Computed values

crystal, system, method, remark, copper-63 hyperfine interaction along the principal axis of weakest coupling [MHz], ⁶³Cu principal hyperfine coupling constant (intermediate in magnitude) [MHz], principal value of A(⁶³Cu) with the largest magnitude [MHz], A_iso^core(⁶³Cu) [MHz]
alpha-Al2O3, "Mg-Cu pair (Mg_Al–Cu_i), charge +1, spin 1/2, about C1 symmetry, nucleus: Cu with 6 O at 1.94 to 2.09 Å, 1 Mg at 2.20 Å and 1 Al at 2.26 Å, part of the defect and with the most spin", DFT-HSE06, "transition-metal guests' couplings missed their lab check; much of the isotropic part may be the PAW potential's error; the orbital term is left out, and may be large", 51.3, -71.4, -843, -214